Calculated properties

A pair made of S incorporated on the O sublattice and S incorporated on the O sublattice in m-HfO<sub>2</sub> (most stable geometry for each charge state) was studied in HSE (remark: not checked against measurements), where its defect relaxation volume for q = 0 equals 7.7 Å^3, its biaxial strain coefficient of the formation energy, (001) plane, tensile strain positive, charge state q = 0 equals -504 meV/% and its formation energy change per unit tensile strain under [100] uniaxial stress, defect charge 0 equals -37 meV/%.